First-principles data

Compound, System, Theory, Remark, Result
Si(001)-(2×1):H surface (termination intact outside the sites involved), "band of the bend of OH bonded to Ge (one mode per cell) at the reacting site after the step H2O(g) → OH* + H* (at the two atoms of one dimer (bare Ge and bare Ge)), in-plane cell area of 2.4 nm²", DFT (PBEsol), the product may have lower forms, harmonic vibrational frequency 883 cm^-1
α-quartz SiO2, "defect pair of a Ge substitutional on Si and interstitial H, charge -1, C1 symmetry, local vibrational mode: the 2nd highest of 2, a bend or wag of H across its bond to O, in a phonon gap", RPBE at r²SCAN's lattice, "its lab check passed, but had no case like this; the structure may be metastable in r2SCAN", harmonic frequency 949 cm^-1